{"formula": "baddeleyite (zirconium oxide)", "case": "Pt_{Zr} defect, charge +1, spin 1/2, about C1 symmetry, nucleus: O with 1 Pt at 2.00 Å and 3 Zr at 2.18 to 2.34 Å, 3.93 Å from the atom with the most spin", "xc": "r²SCAN on HSE06 geometries", "remark": "in a test radical the isotropic part was over 25% off the all-electron value", "¹⁷O isotropic hyperfine coupling constant [MHz]": -1.75, "¹⁷O anisotropic hfi parameter (A∥ − a)/2 [MHz]": -6.64}
{"formula": "Al3InP4", "sg": "P-43m", "case": "Ge_{P} defect, an ordered alloy", "xc": "hybrid DFT (HSE06)", "remark": "the host's gap may be too narrow; not checked against measurements", "E(+/0) - E_VBM [eV]": 0.28, "E_CBM - E(+/0) [eV]": 2.12, "E(0/-) - E_VBM [eV]": 0.77, "E_CBM - E(0/-) [eV]": 1.63}
{"formula": "amorphous indium-gallium oxide (1:1 In:Ga)", "case": "O atom (bonded to 2 In and 1 Ga at 1.83 to 2.21 Å), defect-free, quenched sample 8", "xc": "DFT (r2SCAN)", "remark": "such values missed their lab check; a learned potential made the glass", "¹⁷O C_Q [MHz]": 4.49, "asymmetry parameter of the nuclear quadrupole interaction": 0.12}
{"formula": "Ge(110), with one H on each top Ge atom", "case": "etch step (*Ge)(*GeH)2GeF + H2O(g) → (*GeH)2GeF(OH) + *GeH (H2O breaking the Ge-Ge back bond), 1.36 nm² cell", "xc": "HSE06-D3(BJ)//r²SCAN+rVV10", "remark": "r2SCAN+rVV10 missed its lab check on barriers", "reaction barrier measured from the adsorbed initial state [eV]": 1.56, "transition-state energy relative to the separated reactants [eV]": 1.27, "reverse barrier [eV]": 0.86}
{"formula": "hexagonal lanthanum(III) oxide", "sg": "P-3m1", "case": "H_{i}–O_{i} center, charge +1, at a 6-fold site of O, C1 symmetry, local vibrational mode: the highest of 4, mainly a stretch of O-H", "xc": "RPBE at r²SCAN's lattice", "ω_harm [cm-1]": 3412}
{"formula": "amorphous gallium-zinc oxide (5:1 Ga:Zn)", "case": "O atom (bonded to 3 Ga; 3.28 Å from the defect) at interstitial H (charge -1; as a hydroxyl; nearest metals Zn at 2.3 Å, Ga at 2.3 Å, Ga at 2.4 Å, Ga at 2.7 Å and Ga at 3.0 Å)", "xc": "DFT (r2SCAN)", "remark": "such values missed their lab check; a learned potential made the glass; metals trap two of the electrons; includes a lasting rearrangement of the glass", "¹⁷O C_Q [MHz]": 5.51, "asymmetry parameter of the nuclear quadrupole interaction": 0.12}
{"formula": "amorphous-phase Ga2O3", "case": "O atom (neighbours Ga at 1.80 Å (which has 4 O), Ga at 1.84 Å (4 O), Ga at 2.10 Å (5 O); 2.5 Å from the defect) at an O vacancy (charge 0; the missing O was bonded to 4 Ga; nearest metals Ga at 1.2 Å, Ga at 1.7 Å, Ga at 2.2 Å, Ga at 2.5 Å and Ga at 3.5 Å), 1 eV broadening, energy scale calibrated to ZnO's measured peak", "xc": "r²SCAN with half a core hole", "remark": "such values missed their lab check; a learned potential made the glass", "leading-edge position of the O K-edge XAS at σ_abs = 0.25 Mb [eV]": 532.59, "centroid energy of the O K-edge absorption spectrum between 528 and 548 eV [eV]": 539.27, "X-ray absorption peak energy E_p (O K edge, 1st of 4 peaks) [eV]": 534.0, "energy position of oxygen K-edge XANES peak 2 of 4 [eV]": 539.3, "photon energy at the 3rd of 4 O K-edge absorption maxima [eV]": 543.0, "oxygen K-edge absorption peak energy (4th of 4 peaks) [eV]": 546.4}
{"formula": "AlI3(ads) → AlI2(ads) + I(ads) on Al/Cu-terminated η2-CuAl(001) in the b < c < a axis setting", "xc": "harmonic transition-state theory on r²SCAN+rVV10//rev-vdW-DF2", "remark": "the same calculation in rev-vdW-DF2 missed its lab check on barriers", "log10(k_f/s⁻¹) at 200 °C": 9.0, "log10(k_f/s⁻¹) at 300 °C": 9.7, "log10(k_f/s⁻¹) at 400 °C": 10.2, "log10 k_b (s⁻¹ per site, unit coverages) at 300 °C": 9.3, "log10 of the reactive sticking coefficient at 300 °C": 0.0}
{"formula": "clean Co(0001) single-crystal surface", "case": "ordered monolayer of the carboxylic acid C7HF5O2 (R-COOH → RCOO* + ½ H2, R = pentafluorophenyl), 2.72 molecules per nm², 1 per cell", "xc": "rev-vdW-DF2", "remark": "this kind of calculation missed its lab check; such tilts were far too large", "tail-group tilt (from surface normal) [°]": 3}
{"formula": "VN", "sg": "Fm-3m", "case": "in shear on (001) along [110], other stresses relaxed", "xc": "DFT (r2SCAN)", "remark": "in r2SCAN the structure is unstable, or nearly so, even before it's strained; run without spin, though a magnetic state lies lower at the highest stress", "strain energy at 40.2% shear strain [meV/atom]": 448.5, "strain energy at 42% shear strain [meV/atom]": 483.4}
{"formula": "homogeneous gas reaction in which IrH(PF3)3 oxidatively adds SiH2Cl2 to afford IrH(SiH2Cl)Cl(PF3)3", "xc": "ωB97X-D3(BJ)", "remark": "the path may end in a higher isomer of the product", "Ir Hirshfeld charge (product) [e]": -0.14}
{"formula": "amorphous indium-zinc oxide (2:1 In:Zn)", "case": "In atom (with a share of the trapped electrons; neighbours O at 2.05, 2.12 and 2.35 Å; nearest metal In at 2.77 Å; 2.67 Å from the defect) at interstitial H (charge -1; as a hydroxyl; nearest metals Zn at 2.4 Å, Zn at 2.5 Å, In at 2.7 Å, In at 2.8 Å and In at 3.0 Å)", "xc": "DFT (r2SCAN)", "remark": "such values missed their lab check, which had only other elements; a learned potential made the glass; metals trap two of the electrons, and in HSE06 such forms are almost never as stable as charge +1; includes a lasting rearrangement of the glass", "QCC C_Q for In-115 [MHz]": -440, "asymmetry parameter of the nuclear quadrupole interaction": 0.74}
{"formula": "ZrSiO4 (zirconium orthosilicate)", "sg": "I4_1/amd", "case": "Y_{Zr}–H_{i} center, charge 0, C1 symmetry, local vibrational mode: the 4th highest of 4, a bend or wag of H across its bond to O, in a phonon gap", "xc": "DFT (r2SCAN)", "remark": "its lab check passed, but had no case like this; the structure may be metastable in r2SCAN", "ω_harm [cm-1]": 761}
{"formula": "rock-salt magnesia", "case": "F_{O}–N_{O} center, charge +1, spin 1/2, about C2 symmetry, nucleus: Mg with 4 O at 2.02 to 2.10 Å, 1 N at 2.10 Å and 1 F at 2.25 Å, 2.1 Å from the atom with the most spin, mean of 2 alike", "xc": "DD-PBE0 on HSE06 geometries", "N↑ − N↓ in the atom's Voronoi cell [electrons]": 0.000}
{"formula": "hydroxylated (101) face of α-cristobalite SiO2 with 4.9 OH nm⁻² present as single silanols", "case": "band of the bend of CH bonded to two C and Hf (mixed with the C-C stretch of CH bonded to two C and Hf; skeletal bend at Hf bonded to six C and two O; the 4th highest in wavenumber of 7 such; one mode per cell) at the reacting site after the step O-H* + Hf(MeCp)2Me(OMe) → O-Hf(MeCp)Me(OMe)* + MeCpH, 1.6 nm² cell", "xc": "r²SCAN+rVV10", "remark": "such values missed their lab check in r2SCAN+rVV10; the product may have lower forms", "harmonic vibrational wavenumber ν̃ [cm-1]": 956}
{"formula": "Sr-site-substituted SrTiO3 in the perovskite structure (4 Ba per 8 f.u.)", "case": "one quasi-random cell, (110) film clamped to the lattice of SrRuO3, space group Ama2", "xc": "HSE06 on r²SCAN+rVV10 geometries", "remark": "not checked against measurements; functionals give different space groups; for one orientation of the dopants", "theoretical electronic band gap [eV]": 3.48}
{"formula": "reaction Ni(iPr-dad)2(g) + 1/2 Si2Cl6(g) + 3/2 H2(g) → NiSi(s) + 2 CH3C(CH2)NH2(g) + 2 CH2CNH(g) + 3 C2H4(g) + 3 HCl(g)", "case": "iPr-dad: 1,4-diisopropyl-1,4-diazabutadiene", "xc": "optB88-vdW//rev-vdW-DF2", "remark": "this method missed its lab check, putting depositions too far uphill", "electronic reaction energy ΔE_r [eV]": 7.86, "thermodynamic driving force as ΔG of reaction at 200 °C, each gas at 1 bar [eV]": 1.38, "thermodynamic driving force as ΔG of reaction at 300 °C, each gas at 1 bar [eV]": 0.15, "thermodynamic driving force as ΔG of reaction at 400 °C, each gas at 1 bar [eV]": -1.07}
{"formula": "a shorted capacitor of polar (Pca21) Hf0.5Zr0.5O2 (111) between Ru(0001) electrodes", "case": "6 cation planes thick, ordered alloy, hcp Ru strained to fit the film, abrupt single-domain model, polarization counted from cubic fluorite, with Zr in place of all the outermost cations at its top interface", "xc": "r²SCAN+rVV10", "remark": "not checked against measurements; such voltages were far off in lab checks, mostly with the wrong sign", "built-in voltage V_bi (top minus bottom electron barrier, D = 0) [V]": 0.03}
{"formula": "Al8SbAs7", "sg": "F-43m", "case": "K_{Al} defect, an ordered alloy, on the 16e site with 4 As neighbours at a mean 2.48 Å, with the pure elements as reservoirs", "xc": "hybrid DFT (HSE06)", "remark": "not checked against measurements", "formation energy with the Fermi level at midgap [eV]": 3.38, "defect charge state q (E_F at midgap) [e]": -1, "defect formation energy ΔH_D,q (q = 0, E_F = E_V) [eV]": 3.64, "defect formation energy ΔH_D,q (q = -1, E_F = E_V) [eV]": 4.21, "defect formation energy ΔH_D,q (q = -2, E_F = E_V) [eV]": 5.39}
{"formula": "SiH/Rh(100)", "case": "1.16 nm² cell", "xc": "rev-vdW-DF2", "remark": "lies above a mixture of thinner and denser layers in rev-vdW-DF2", "work function of the adsorbate-covered surface at 2.6 per nm² [eV]": 5.25, "mean net charge per adsorbate from Bader analysis, coverage 2.6 per nm² [e]": 0.69}
{"formula": "a-InGaZnO4 (cooling rate 3 K/ps)", "case": "O atom (bonded to 1 In and 2 Ga; 2.95 Å from the defect) at an O vacancy holding one H (charge +1; as H on metal; the missing O was bonded to 1 In, 1 Ga and 1 Zn; nearest metals Ga at 1.9 Å, Zn at 1.9 Å, In at 2.2 Å, Ga at 3.5 Å and Ga at 3.5 Å)", "xc": "LAK on r²SCAN geometries", "remark": "such values missed their lab check; a learned potential made the glass", "¹⁷O C_Q [MHz]": 5.35}
{"formula": "beta-trisilicon tetranitride", "case": "P_{Si}–P_{Si} center, net spin 1 μB at charge +1 and 0 μB at charge 0, in a metastable form at charge 0", "xc": "HISS", "remark": "one charge is never the lowest (negative U); such barriers missed their lab check, and real ones can be far lower", "classical e⁻ capture barrier (CCD curve crossing, q_initial = +1) [eV]": 0.81, "Marcus barrier for electron capture in charge state +1 [eV]": 0.42, "classical hole capture barrier at charge 0 from the configuration coordinate diagram [eV]": 0.94, "Marcus barrier for valence-band hole capture by the 0 charge state [eV]": 0.66}
{"formula": "H-terminated Si0.5Ge0.5(100)-(2×1) (one H per dimer atom)", "case": "surface Si atom (bonded to 3 Ge, and to Zr of the adsorbate; 0.2 Å above the adsorbate-free surface's top heavy atom) beside the adsorbed product of the step Si-H* + ZrCp(NMe2)3 → Si-Zr(C5H5)(NMe2)2* + HNMe2, coverage 0.82 per nm²", "xc": "r²SCAN on r²SCAN+rVV10 geometries", "remark": "one random arrangement of the alloy; the product may have lower forms", "ground-state Bader charge of Si [e]": -0.01, "Si Bader charge (core-hole state, incl. hole charge) [e]": -0.72}
{"formula": "reaction Sc(Me-amd)Cp2* → ScCp2* + Me-amd* on Al/Sc-terminated Al3Sc(111) precovered with 2.5 CH3CH(CH2)CH3 per nm²", "case": "2.03 nm² cell, Me-amd: N,N'-dimethylacetamidinate", "xc": "RPBE//rev-vdW-DF2", "remark": "the barrier may be far too high, as the path may not begin at the reactant's lowest pose; the clean surface's value is doubtful; it binds differently on the clean surface", "ΔE_a,app (covered − clean), with gas-phase reference states [eV]": 3.18}